| formula | space group | system | functional | computed E_g [eV] |
|---|---|---|---|---|
| monoclinic rubidium ozonide(001) surface | No. 14 | t_film = 3.7 Å | r2SCAN | 0.27 |
| monoclinic K₂TiBr₄I₂(001) surface | No. 12 | t_film = 18.7 Å | HSE06 | 2.42 |
| monoclinic strontium selenite(100) surface | No. 11 | t_film = 12.6 Å | LDA | 3.82 |
| Ti₂ZnN MAX phase(101̄0) surface | - | t_film = 5.2 Å | PBEsol | 0.00 |
| tetragonal Cr₄Al(110) surface | No. 87 | t_film = 13.6 Å | HSE06 | 0.00 |
| tetragonal VPtGa(110) surface | No. 107 | t_film = 7.8 Å | HSE06 | 0.00 |
| CaMg5Ag2 | Immm | (100) surface, 9.0 Å film | r2SCAN | 0.00 |
| trigonal Hf₂PdNi₃Al₂(112̄0) surface | No. 156 | t_film = 6.1 Å | r2SCAN+rVV10 | 0.00 |
| Hf3Zr2C5 | I4/mmm | (110) surface, 6.9 Å film | HSE06 | 0.00 |
| V2GaC | R-3m | (11-20) surface, 8.7 Å film | PBEsol | 0.00 |
| trigonal ZrNbCGe(112̄0) surface | No. 164 | t_film = 8.1 Å | HSE06 | 0.00 |
| D024 ZrPt₃ | No. 194 | - | r2SCAN+D3(BJ)+SOC | 0.00 |